DFT results

We ran GGA-PBE on cubic CuRu3 [No. 221] (remark: doubtful: it includes the strain energy of another functional's geometry) and found that its mixing enthalpy (reference states: Cu and Ru, both in space group Fm-3m) is 280.6 meV atom⁻¹.